According to G₀W₀@r²SCAN (with r²SCAN's spin-orbit coupling added), alpha-PbO2-type tin dioxide has a theoretical smallest direct gap from G0W0 with spin-orbit coupling of 3.60 eV and a theoretical ΔEg (direct minus fundamental, SOC-corrected G0W0) of 0.00 eV.

At the r²SCAN+rVV10 level, an Ag(100)/Mg3Sb2(10-11) stack (remark: this method failed a lab check: work of separation) shows an ideal work of separation (W_sep) of 1.03 J/m².

At the HSE06 with spin-orbit coupling where it matters, at 300 K level, AlInN2 in Pna21, #33 shows an n-type DOS effective mass md* at the HSE06 level of 0.23 m_e.

At the DFT-r2SCAN level, OsHf2Mg in Fm-3m, #225 shows a magnetic moment per atom of 0.00 μB/atom.

According to DFT-r2SCAN, Ni2Ta3Th in P6/mmm, #191 has a bulk modulus B of 161 GPa.

According to r²SCAN+rVV10, Fm-3m Li3Sb(110) on F-43m InSb(110) has an ideal work of separation (W_sep) of 1.12 J/m², a shortest nearest-neighbor distance across the interface of 2.80 angstrom and an interfacial dipole energy of -0.250 eV.

According to DFT-r2SCAN, Al3Co20B6 in Fm-3m, #225 has a shear elastic modulus of 109 GPa and an E of 280 GPa.

At the r²SCAN+rVV10 level, a Pt(110)/cubic La2O3(110) stack (remark: this method failed a lab check: work of separation) shows an ideal work of separation (W_sep) of 1.99 J/m².

At the r²SCAN+rVV10 level, a Pt(111)/cubic ZrO2(111) stack, fit 2 (remark: this method failed a lab check: work of separation) shows an ideal work of separation (W_sep) of 1.07 J/m².

According to r²SCAN+rVV10, a TaAs2(20-1)/V(100) stack has an ideal work of separation (W_sep) of 3.51 J/m², a shortest nearest-neighbor distance across the interface of 2.40 angstrom and a contact potential difference Φ(TaAs2) − Φ(V) of 1.54 eV.

At the r²SCAN+rVV10 with HSE06 band edges level, ZnF2(101) deposited on Mg2PN3(100) shows a valence band lineup (ZnF2 measured from Mg2PN3) of -2.75 eV and a conduction band lineup (ZnF2 measured from Mg2PN3) of -1.75 eV.

According to DFT-HSE06, In2BrCl in Pmc21, #26 has a theoretical E_gap of 1.51 eV.

According to r²SCAN with hybrid band edges, the amorphous Hf2Sc2O7/GaN interface (remark: a learned potential made the glass; this method failed a lab check: barrier for electrons) has a conduction-edge offset (Hf2Sc2O7 relative to GaN) of 1.90 eV.

At the r²SCAN+rVV10 level, a Cr(110)/MgAl2O4(110) stack shows a shortest nearest-neighbor distance across the interface of 1.97 angstrom and an interfacial dipole energy of 1.25 eV.

According to DFT-r2SCAN, V2B3 in Cmcm, #63 has a shear elastic modulus of 253 GPa and an E of 591 GPa.

At the r²SCAN+rVV10 level, I4/mmm In(110) on F-43m GaP(110), fit 2 (remark: this method failed a lab check: work of separation) shows an ideal work of separation (W_sep) of 0.985 J/m².

At the r²SCAN+rVV10 level, P-3m1 CaI2(0001) on P-31m PbSb2O6(11-20) shows an ideal work of separation (W_sep) of 0.279 J/m², a shortest nearest-neighbor distance across the interface of 2.19 angstrom and an interfacial dipole energy of 0.280 eV.

According to r²SCAN+rVV10, a TaIr3(111)/CaCd2Sb2(0001) stack (remark: this method failed a lab check: work of separation) has an ideal work of separation (W_sep) of 1.96 J/m².

According to r²SCAN+rVV10, a RbAlF4(001)/NaAlF4(010) stack has an ideal work of separation (W_sep) of 0.272 J/m², a shortest nearest-neighbor distance across the interface of 2.39 angstrom and an interfacial dipole energy of -0.921 eV.

At the r²SCAN+rVV10 level, a PtIn2(111)/CaS(100) stack (remark: this method failed a lab check: work of separation) shows an ideal work of separation (W_sep) of 0.771 J/m².

At the r²SCAN+rVV10 with HSE06 band edges level, a RuO2(101) contact to AlTaO4(001), fit 2 (remark: this method failed a lab check: a barrier's change between two metals on one substrate) shows an electron Schottky barrier of 2.61 eV and a hole Schottky barrier of 2.37 eV.

According to r²SCAN+rVV10, an AgScO2(0001)/MoSe2(0001) stack has an ideal work of separation (W_sep) of 0.871 J/m², a shortest nearest-neighbor distance across the interface of 2.47 angstrom and an interfacial dipole energy of -0.197 eV.

According to DFT-r2SCAN, NiY2KC5 in Pmn21, #31 has a density of 3.83 g cm⁻³, an energy relative to competing phases of 145 meV/atom, a cohesive energy of 5.95 eV atom⁻¹ and a total density of states (TDOS) at EF of 0.28 per eV per atom.

According to DFT-r2SCAN, a BaTa/amorphous Al2O3 stack (remark: a learned potential made the glass; this method failed a lab check: effective work function on HfO₂) has a gate electrode EWF of 3.26 eV.

At the HSE06 with r²SCAN's spin-orbit shift level, PdS2/PtS2 bilayer shows a theoretical band gap of PtS2 of 2.62 eV and a theoretical band gap of PdS2 of 2.21 eV.

At the r²SCAN+rVV10 level, a TaC(100)/WSi2(001) stack shows an ideal work of separation (W_sep) of 3.81 J/m², a shortest nearest-neighbor distance across the interface of 1.87 angstrom and a contact potential difference Φ(TaC) − Φ(WSi2) of -0.895 eV.

According to r²SCAN+rVV10 with HSE06 band edges, PtSeTe/WSe2 bilayer has a conduction band lineup (PtSeTe measured from WSe2) of -0.197 eV.

At the r²SCAN+rVV10 with HSE06 band edges level, cubic HfO2(110) deposited on ZnSe(110) shows a valence band lineup (HfO2 measured from ZnSe) of -2.10 eV and a conduction band lineup (HfO2 measured from ZnSe) of 0.995 eV.

According to HSE06 + spin-orbit coupling, the interface of In0.875Ga0.125As0.75P0.25 with In0.3125Al0.6875As0.9375P0.0625 (substrate: In0.25Al0.75As(001)) has a conduction band lineup (In0.3125Al0.6875As0.9375P0.0625 measured from In0.875Ga0.125As0.75P0.25) of 0.888 eV, a valence band lineup (In0.875Ga0.125As0.75P0.25 measured from In0.3125Al0.6875As0.9375P0.0625) of 0.417 eV, a theoretical band gap of In0.875Ga0.125As0.75P0.25 of 0.622 eV and a theoretical band gap of In0.3125Al0.6875As0.9375P0.0625 of 1.93 eV.

According to r²SCAN+rVV10, InS (indium monosulfide) in Fm-3m, #225 has a bulk modulus B of 69 GPa.

According to r²SCAN+rVV10, bilayer HfNBr has a work of adhesion (Wad) of 0.265 J/m², a tangential stiffness of 10.0 GPa/nm and a vertical separation Δz from the lower layer's top atom to the upper layer's bottom atom of 3.26 angstrom.

At the r²SCAN+rVV10 with HSE06 band edges level, LiBr(100) deposited on Bi2TeO5(100) shows a valence band lineup (LiBr measured from Bi2TeO5) of -0.0124 eV and a conduction band lineup (LiBr measured from Bi2TeO5) of 3.03 eV.